Simulation summary

ScF3(100) at its fivefold site, ligand transfer F* + BCl3 → Cl* + BFCl2, which hands Cl to a top Sc atom (originally bonded to 5 F), 1.62 nm² cell
functional: ωB97M-V//r2SCAN+rVV10
remark: r2SCAN+rVV10 missed its lab check on barriers; a higher saddle may lie on the way; a lower path may exist; a more strongly bound state lies off this path
overall barrier (largest rise from any state to a later one, desorption included): 1.30 eV

NiSi [Pnma], Cr on Si's site, rich limits set by the pure elements or spontaneous vacancies, ignoring other compounds
functional: optB86b-vdW on r2SCAN geometries
remark: not checked against measurements
solution energy (Ni-rich, Cr from bulk Cr): 1.06 eV
solution energy (Si-rich, Cr from bulk Cr): 2.04 eV

the reaction CH3CHCH* → CH3CCH* + H* on Al/Cu-terminated θ-CuAl2(101)
functional: harmonic transition-state theory on RPBE//rev-vdW-DF2
log10 of the forward rate constant in s⁻¹ (200 °C): -0.2
log10 of the forward rate constant in s⁻¹ (300 °C): 2.1
log10 of the forward rate constant in s⁻¹ (400 °C): 3.7
log10 of the backward rate constant in s⁻¹ (300 °C, per site at unit coverages): 4.0

single nitrogen atom on the (100) face of nickel
functional: r2SCAN+rVV10
remark: this method missed its lab check on barriers
hopping diffusion barrier in the easiest direction: 1.630 eV

reaction AlH3(N(CH3)3)* → AlH2(N(CH3)3)* + H* on Al/Sc-terminated Al3Sc(111) precovered with 5.2 I per nm², 1.16 nm² cell
functional: rev-vdW-DF2
remark: this method missed its lab check on clean surfaces' barriers; the layer rearranges into a higher form than its reference, and a lower one may exist
activation barrier from the adsorbed reactant: 0.21 eV

amorphous In-Ga-Zn oxide (In:Ga:Zn = 3:2:1), O atom (bonded to 3 In and 1 Zn; to 3 In and 2 Zn without the defect; 2.19 Å from the defect) at an O vacancy holding one H (charge +1; as H on metal; the missing O was bonded to 2 In, 1 Ga and 1 Zn; nearest metals Ga at 1.8 Å, Zn at 2.1 Å, In at 2.2 Å, In at 2.5 Å and In at 3.4 Å)
functional: r2SCAN
remark: such values missed their lab check; a learned potential made the glass
quadrupole coupling C_Q of ¹⁷O: -3.39 MHz
field-gradient asymmetry η: 0.50

grain boundary diffusion of Zn in bcc Mo along the Σ5(210)[001] symmetric tilt boundary
functional: RPBE
remark: the same calculation in r2SCAN missed its lab check
energy of the substitutional Zn above the most stable state of Zn there: 0.00 eV
energy of the pair of substitutional Zn and a vacancy on Mo sites above the most stable state of Zn there: 0.48 eV
energy of the Zn interstitial or interstitialcy above the most stable state of Zn there: 1.39 eV

polar orthorhombic (Pca21) ZrO2 with Ce on 12.5% of the cation sites, clamped to the polar phase's (111) plane at -2% biaxial strain, in its own lowest orientation, one quasi-random Zr28Ce4O64 cell
functional: PBEsol
remark: not checked against measurements
shortest edge of the pseudocubic cell: 5.081 Å
middle edge of the pseudocubic cell: 5.106 Å
longest edge of the pseudocubic cell: 5.238 Å

substitutional nitrogen impurity (N_O) in amorphous In-Ga-Zn-O of composition In:Ga:Zn = 2:3:1, charge +1, as N bonded to an O, with O bonded to Ga at 1.89 Å, Zn at 2.09 Å, and N bonded to In at 2.14 Å, In at 2.16 Å, In at 2.20 Å
functional: r2SCAN
remark: a learned potential made the glass
O-N bond length: 1.480 Å
highest harmonic wavenumber of the defect's atoms, with the host held: 856 cm-1
Bader charge of that O: -0.88 e
Bader charge of that N: -0.86 e

the reaction NH3* → NH2* + H* on Rh(211) precovered with 1.7 (EtCp) per nm², 1.78 nm² cell
functional: optB88-vdW//rev-vdW-DF2
remark: not checked against measurements
reaction energy (each species adsorbed separately): -0.37 eV

gaseous VCpF⁻, quintet, anion of: (cyclopentadienyl)fluorovanadium
functional: r2SCAN-D4//ωB97X-D3(BJ)
remark: the triplet is spin-contaminated, so the true gap may differ much; a ground state's spin is unsure; the ion is at best metastable
electronic energy of the triplet relative to the quintet: 0.16 eV

a shorted capacitor of polar (Pca21) Hf0.5Zr0.5O2 (111) between Rh(111) electrodes, 6 cation planes thick, ordered alloy, fcc Rh strained to fit the film, abrupt single-domain model, polarization counted from cubic fluorite, with 1/2 H added for each outermost cation at its top interface, polarized toward the top interface, at the interface that the polarization points toward
functional: r2SCAN+rVV10
remark: not checked against measurements
areal density of contacts from the film's Zr to the electrode's Rh: 15.5 per nm²
shortest length of contacts from the film's Zr to the electrode's Rh: 2.88 Å
mean length of contacts from the film's Zr to the electrode's Rh: 3.32 Å
areal density of contacts from the film's Hf to the electrode's Rh: 13.3 per nm²
shortest length of contacts from the film's Hf to the electrode's Rh: 2.92 Å
mean length of contacts from the film's Hf to the electrode's Rh: 3.28 Å